Simulation summary

AgPt2Se4 (P2/m) | HSE06 | calculated least direct gap 1.11 eV | calculated band gap with spin-orbit coupling 0.70 eV
15R-SiC (R3m) | r²SCAN for the defects, against the other code's G0W0 band edges | p-type doping limit above G0W0's valence-band top -0.22 eV | n-type doping limit below G0W0's conduction-band bottom -1.65 eV
AcWN3(10-14) (R3c) | r²SCAN+rVV10 | surface energy 1.87 J/m²
La2PS (R-3m) | r²SCAN | density 5.29 g/cm³ | cohesive energy 5.71 eV/atom | states at Fermi level 0.335 per eV per atom
Y5TaWO12 (P-1) | r²SCAN | density 6.54 g/cm³ | energy above competing phases 44 meV/atom | cohesive energy 7.22 eV/atom
LuInF6 (R-3) | r²SCAN | shear modulus 17 GPa | Young's modulus 30 GPa
MnTiO4 (P-421m), start: r²SCAN | spin-polarised G₀W₀@r²SCAN (with PBEsol+U's spin-orbit coupling added) | band gap by G0W0 from r2SCAN with spin-orbit coupling 2.12 eV | splitting of the conduction edge between the spins by G0W0 from r2SCAN with spin-orbit coupling 0.00 eV | margin from the conduction edge up to the lowest empty d level by G0W0 from r2SCAN with spin-orbit coupling 0.00 eV
ZrFe2Si2(1 0 5) (I4/mmm) | r²SCAN | surface energy 2.06 J/m²
CdS (P4/nmm) | HSE06 | calculated least direct gap 2.03 eV | calculated band gap with spin-orbit coupling 2.02 eV [measured: CdS (P63mc): band gap = 2.4 eV (bulk); CdS (wurtzite, P63mc): band gap = 2.42 eV (at Γ)]
K3Gd(BO3)2 (Pnma) | r²SCAN | formation energy -2.67 eV per atom
Zr8B5AsN4 (P63/mmc) | r²SCAN | energy above competing phases 135 meV/atom | cohesive energy 6.82 eV/atom | states at Fermi level 0.18 per eV per atom
LiBeGa3As4 (I222) | r²SCAN | formation energy -0.45 eV per atom
LaPd5Sb (R-3) | r²SCAN | shear modulus 32 GPa | Young's modulus 90 GPa
Sb3TeBr7 (P3m1) | vdW-DF3-opt2 | net magnetic moment 0.00 μB per atom
K2SbOF5(2 0 -1) (C2/m) | r²SCAN+rVV10 | surface energy 0.28 J/m²
Y2C (R-3m) | GGA-PBEsol | largest atomic moment 0.04 μB | magnetisation 0.07 T | size of the spin polarisation at Fermi level 1 %
TlTaO3 (Pm-3m) | GGA-PBEsol | formation energy -2.22 eV per atom
NaLi3Si4O10 (C2/m) | r²SCAN+rVV10 | mean surface energy of the equilibrium shape 0.73 J/m² | share of the equilibrium shape on its main form of face 58 % | flatness of the equilibrium shape 2.83 | elongation of the equilibrium shape 1 | formation energy of a 5 nm particle -2.720 eV per atom
Cu2Te3 (C2/m), (001) surface | rev-vdW-DF2 | surface energy 0.37 J/m²
NiCuZn2(0 1 0) (Pmmn), spin polarization neglected | r²SCAN | surface energy 1.41 J/m²
Tb3AlBr3 (Pm-3m) | r²SCAN+rVV10 (remark: 4f levels left out) | calculated band gap 0.00 eV
ScAl7N8 (Cm) | r²SCAN+rVV10 | bulk modulus 201 GPa
BaNdON (P4/nmm) | r²SCAN (remark: 4f moments left out) | net magnetic moment 0.00 μB per atom
NaLi2SF (I4/mcm) | HSE06 | calculated band gap 4.75 eV